{"formula": "TaN(100) (cubic, clean, distorted)", "case": "F atom (bonded to B) of intact adsorbed BF3, adsorbed at a surface density of 0.65 × 10¹⁴ per cm²", "xc": "r2SCAN on r2SCAN+rVV10 geometries", "remark": "the thin slab distorts; the surface is metastable, as it has a lower form", "ground-state Bader charge of F [e]": -0.84, "net Bader charge of the core-ionized fluorine atom, core-hole charge included [e]": -0.04, "change in adsorbate Bader electron population from the ground state to the core-hole state (overestimates electron transfer)": 0.27}
{"formula": "clean NiSi(010) (Pnma setting, b the shortest axis)", "case": "surface Si atom (bonded to 4 Ni and Si, and to Cl of the adsorbate; 0.1 Å above the adsorbate-free surface's top heavy atom; one of 2 alike) beside reacted WCl5 (split into Cl4W (on Ni and Si) and Cl (on Si)), adsorbed at a surface density of 0.89 × 10¹⁴ per cm²", "xc": "RPBE ΔSCF on r2SCAN+rVV10 geometries", "remark": "its lab check passed, but had no case like this; the thin slab distorts; the surface is metastable, as it has a lower form; other products may be lower", "Si 2p3/2 core-level binding energy relative to EF (calibrated against one experimental peak) [eV]": 99.88, "Si 2p3/2 CLS relative to the substrate component [eV]": 0.21}
{"formula": "a-In-Ga-O (cation ratio In:Ga = 1:2)", "case": "O atom (neighbours Ga at 1.77 Å (which has 4 O), In at 2.13 Å (4 O), In at 2.14 Å (6 O); 2.95 Å from the defect) at an O vacancy (charge 0; the missing O was bonded to 3 Ga; nearest metals Ga at 1.5 Å, In at 2.2 Å, Ga at 2.8 Å, Ga at 2.9 Å and Ga at 3.4 Å)", "xc": "LAK with a full core hole on r2SCAN geometries", "remark": "such values missed their lab check; a learned potential made the glass", "E_onset(with defect) − E_onset(without defect) for the same atom's O K-edge absorption [eV]": -0.21, "O K-edge XAS spectral centroid relative to that of the same atom in the absence of the defect [eV]": 0.13}
{"formula": "LaF3(0001)", "case": "ligand transfer F* + SiHCl3 → Cl* + SiHFCl2, which hands Cl to a top La atom (originally bonded to 9 F), 1.33 nm² cell", "xc": "r2SCAN+rVV10", "remark": "other bonds change too", "ZPE correction to the activation energy from the adsorbed state [eV]": -0.02, "difference in zero-point vibrational energy between the transition state and the separated reactants [eV]": 0.03, "zero-point energy correction to the pre-reaction adsorption energy [eV]": 0.05, "zero-point vibrational energy correction to the overall reaction energy, separated reactants to separated products [eV]": 0.02}
{"formula": "cyclo[CH2CH2CH2CH2CH2CH2CH2CH2] adsorbed on Rh(100)", "xc": "detailed balance with unit sticking on rev-vdW-DF2", "remark": "this method missed its lab check on binding energies", "base-10 logarithm of the desorption rate constant in s⁻¹ at 200 °C": 7.1, "base-10 logarithm of the desorption rate constant in s⁻¹ at 300 °C": 8.7, "base-10 logarithm of the desorption rate constant in s⁻¹ at 400 °C": 9.8}
{"formula": "H-terminated Ge(110) (one H per surface Ge atom)", "case": "etch step (*Ge)Ge(OH)3 + H2O(g) + NH3(g) → *GeH + Ge(OH)4(g) + NH3(g) (H2O breaking the last Ge-Ge back bond, with NH3 as the proton's relay; once the site has reacted with 2 H2O), cell area 1.36 nm²", "xc": "HSE06-D3(BJ)//r2SCAN+rVV10 with a ωB97M-V cluster correction", "remark": "not checked against measurements", "E_coads (both molecules before reaction, negative when bound) [eV]": -0.92}
{"formula": "TS of W–O bond cleavage by OH⁻ in water, for the WO2(OH)–OWO2OH cluster model of WO3", "case": "2 further explicit waters, etchant at 1 mol/L, hydrolysis; at this point: W-O breaks", "xc": "B3LYP-D4/C-PCM", "imaginary-mode frequency νi (magnitude) [cm⁻¹]": 46}
{"formula": "beta-Ga2O3", "case": "Fe-Zn pair (Fe(Ga)–Zn(Ga)), charge +2, spin 3, on the Ga site with 4 O at a mean 1.84 Å and the Ga site with 6 O at a mean 2.00 Å, about C1 symmetry, nucleus: O with 2 Ga at 1.90 to 2.03 Å and 1 Zn at 1.98 Å, 3.63 Å from the atom with the most spin", "xc": "PBEsol on HSE06 geometries", "remark": "the ground state is unsure; not a gapped ground state in this method", "a_iso(¹⁷O) [MHz]": -7.30, "anisotropic ¹⁷O hyperfine coupling constant b (A∥ = a + 2b) [MHz]": -13.2, "¹⁷O CQ [MHz]": -4.73, "site spin magnetisation (Voronoi-cell integration) [electrons]": 0.516}
{"formula": "amorphous In-Ga-Zn-O (In:Ga:Zn = 2:1:3)", "case": "O atom (bonded to 2 Ga and 1 Zn; 3.23 Å from the defect) at an O vacancy (charge +2; the missing O was bonded to 2 In and 2 Zn; nearest metals Zn at 2.1 Å, In at 2.3 Å, In at 2.3 Å, Zn at 2.4 Å and Zn at 3.5 Å)", "xc": "DFT-r2SCAN", "remark": "such values missed their lab check; a learned potential made the glass; the sign means little, as η is near 1", "nuclear quadrupole coupling constant C_Q of ¹⁷O [MHz]": -4.32, "η (EFG)": 0.94}
{"formula": "rutile SnO2", "sg": "P4_2/mnm", "case": "Rh on the Sn site (Rh(Sn)), total spin moment of 1 μB in the 0 charge state and 0 μB in the -1 charge state", "xc": "HSE06 + one-dimensional multiphonon theory", "remark": "other routes probably dominate; such values missed their lab check badly, and real capture can be far faster", "direct multiphonon electron capture cross-section at 300 K, charge state 0 [cm²]": 5.8e-19, "direct multiphonon electron capture cross-section at 150 K, charge state 0 [cm²]": 8.7e-19, "direct multiphonon electron capture cross-section at 450 K, charge state 0 [cm²]": 4.3e-19, "electron capture coefficient Cn at 300 K by direct multiphonon capture, initial charge state 0 [cm³/s]": 1.4e-11, "thermal activation energy of σn near 300 K, electron capture at q = 0 [eV]": -0.02, "direct MPE hole capture cross section at 300 K (initial charge -1) [cm²]": 1.8e-19}
{"formula": "the reaction CH3CH(CH3)OH* → CH3C(CH3)OH* + H* on Ru(0001) precovered with 1.9 (Cp) per nm²", "case": "1.59 nm² cell", "xc": "harmonic transition-state theory on RPBE//rev-vdW-DF2", "remark": "may be too fast, as any rise to the separated fragments isn't counted; the reactant is unbound in this method, so this means little", "200 °C forward rate constant, log10(k/s⁻¹)": -0.2, "300 °C forward rate constant, log10(k/s⁻¹)": 2.0, "400 °C forward rate constant, log10(k/s⁻¹)": 3.6}
{"formula": "4H-SiC", "sg": "P6_3mc", "case": "Os on the Si site (Os(Si)), 4H polytype, 0 charge state, Si site with 4 C neighbors at 1.89–1.90 Å", "xc": "DFT-r2SCAN", "partial charge q from Bader analysis of one C atom 2.0 Å away from the defect center, the lower in signed value of 2 types there [e]": -2.28, "3-atom average QTAIM charge for the higher-valued of 2 kinds of C site 2.0 Å from the defect centre [e]": -2.22, "Si Bader charge averaged over 11 atoms located 3.1 Å from the center of the defect [e]": 2.72}
{"formula": "thermal ALD of Ni2Si on Ni-terminated δ-Ni2Si(100) (axes b < a < c) from Ni(Me-amd)2, then SiH2I2", "case": "doses: 10 Pa for 2 s then 100 Pa for 10 s, with 5 s purges, Me-amd: N,N'-dimethylacetamidinate", "xc": "a mean-field microkinetic model on r2SCAN+rVV10//rev-vdW-DF2 (worse than guessing on published processes)", "remark": "this model missed its lab check; growth from the precursor alone may be false; the precursor already loosens a ligand as it lands; the model has no sink for the precursor's carbon, so any that stays limits growth; some by-products' volatility is assumed; saturation is unsure, as dense layers rebuild the surface; unlimited, CVD-like growth from an endless supply of gas, off the film's composition, with solid Si3N4 favoured", "net growth per cycle (GPC) of Ni at 200 °C [atoms/nm²]": 15000, "net growth per cycle (GPC) of Si at 200 °C [atoms/nm²]": 31000}
{"formula": "amorphous In-Ga-Zn oxide (In:Ga:Zn = 1:3:6)", "case": "O atom (bonded to 1 In, 1 Ga and 2 Zn; 3.87 Å from the defect) at interstitial H (charge -1; as a hydroxyl; nearest metals Ga at 2.5 Å, Zn at 2.7 Å, Ga at 2.8 Å, Zn at 2.9 Å and In at 2.9 Å)", "xc": "LAK on r2SCAN geometries", "remark": "such values missed their lab check; a learned potential made the glass; metals trap two of the electrons, and in HSE06 such forms are almost never as stable as charge +1; includes a lasting rearrangement of the glass", "nuclear quadrupole coupling constant C_Q of ¹⁷O [MHz]": -2.16}
{"formula": "m-ZrO2", "case": "Ga on the Zr site (Ga(Zr)), charge +2, spin 3/2, about C1 symmetry, nucleus: O with 2 Zr at 2.05 to 2.11 Å and 1 O at 2.30 Å, 3.07 Å from the atom with the most spin", "xc": "PBEsol on HSE06 geometries", "remark": "a lower, rearranged state exists", "a_iso(¹⁷O) [MHz]": -8.99, "anisotropic ¹⁷O hyperfine coupling constant b (A∥ = a + 2b) [MHz]": -25.9, "¹⁷O CQ [MHz]": -8.45, "site spin magnetisation (Voronoi-cell integration) [electrons]": 0.530}
{"formula": "reaction Ni(acac)2(g) + 5 AlH(CH3)2(g) → NiAl3(s) + 2 Al(acac)(CH3)2(g) + 5/2 H2(g) + 6 CH3(g)", "case": "acac: acetylacetonate", "xc": "ωB97M-V with measured sublimation enthalpies and rev-vdW-DF2's formation energy of the solid", "remark": "this method missed its lab check", "reaction enthalpy at 298 K [eV]": 1.98}
{"formula": "gas-phase ligand exchange Co(tmeda)Cl2 + SiH2I2 → Co(tmeda)ClI + SiH2ClI", "case": "tmeda: tetramethylethylenediamine", "xc": "transition-state theory with Eckart tunneling on ωB97M-V//ωB97X-D3(BJ)", "remark": "not checked against measurements", "log10 of the per-collision reaction probability at 100 °C in the high-pressure limit": -13.2, "log10 of the per-collision reaction probability at 200 °C in the high-pressure limit": -11.9, "log10 of the per-collision reaction probability at 300 °C in the high-pressure limit": -11.0, "log10 of the per-collision reaction probability at 400 °C in the high-pressure limit": -10.4}
{"formula": "wurtzite GaN", "sg": "P63mc", "case": "Zn on Ga's site next to a vacancy of N, net spin 0 μB at charge +2 and 1 μB at charge +1", "xc": "HISS", "remark": "one charge is never the lowest (negative U); such values missed their lab check", "vertical transition energy for radiative electron capture, initial charge state +2 [eV]": 1.60, "vertical optical transition energy for electron ionization at q = +1 [eV]": 3.59, "classical (Franck-Condon) emission energy for radiative hole capture at charge +1 [eV]": 0.47, "E_opt (vertical), hole photoionization to the valence band from charge +2 [eV]": 2.46}
{"formula": "SF6 adsorbate on F-modified α-cristobalite SiO2(101) (F: 4.9 nm⁻²)", "case": "non-dissociative adsorption, θ = 0.61 nm⁻²", "xc": "r2SCAN+rVV10", "remark": "not checked against measurements", "adsorption energy (negative if bound) [eV]": -0.28}
{"formula": "aqueous conversion of [Zr(HPO4)(OH)(H2O)4]⁺ (pentagonal bipyramidal, singlet, ligand bound by 2 phosphoryl O, protonated at phosphoryl O) to [Zr(H2PO4)(OH)2(H2O)3]⁺ (octahedral, singlet, ligand bound by 1 phosphoryl O, protonated at phosphoryl O ×2)", "case": "balanced by liquid water; ligand, in any protonation state: phosphate", "xc": "PBE0-D3(BJ)/SMD//B3LYP-D4 with no outer waters", "remark": "not checked against measurements", "ΔG°(25 °C) [kJ mol⁻¹]": 7.3}
{"formula": "2H-WS2", "case": "Mo-H pair (Mo(W)–H(i)), 2H polytype, at the measured lattice, charge +1, Cs symmetry, local vibrational mode: the 3rd highest of 5", "xc": "DFT-r2SCAN", "mode frequency (harmonic) [cm⁻¹]": 746, "harmonic LVM frequency ω after D-for-H substitution at the defect [cm⁻¹]": 543}
{"formula": "hydroxylated wurtzite ZnO(10-10) with 3.0 singly coordinated (terminal) OH, 3.0 bridging OH and 3.0 H2O per nm²", "case": "reaction O-H* + SiH(NMe2)3 → O-SiH(NMe2)2* + HNMe2 (first ligand exchange), 1.34 nm² supercell", "xc": "rev-vdW-DF2//r2SCAN+rVV10", "remark": "not checked against measurements; the by-product is still bonded", "reaction energy from separated reactants to adsorbed products, before desorption [eV]": -0.28, "desorption energy of the gas-phase product [eV]": 0.00}
{"formula": "H-terminated Si0.5Ge0.5(100)-(2×1) (one H per dimer atom)", "case": "Cl atom (in Cl3Ga; bonded to Ga; one of 2 alike) of reacted GaCl3 (inserted into a surface Ge-Si bond), adsorbed at a surface density of 0.82 × 10¹⁴ per cm²", "xc": "PBEsol ΔSCF on r2SCAN+rVV10 geometries", "remark": "its lab check passed, but had no case like this; one random arrangement of the alloy; other products may be lower", "Cl 2p3/2 BE (vs. E_vac of the adsorbate-free surface, one-point calibration to experiment) [eV]": 203.15}
{"formula": "ScI3 adsorbed on Al/Sc-terminated Al3Sc(111) precovered with 8.6 CH3 per nm²", "case": "1.16 nm² cell", "xc": "rev-vdW-DF2", "remark": "this method missed its lab check on clean surfaces; it binds differently on the clean surface", "change in E_ads with respect to the pristine surface (positive = less strongly bound) [eV]": 2.10}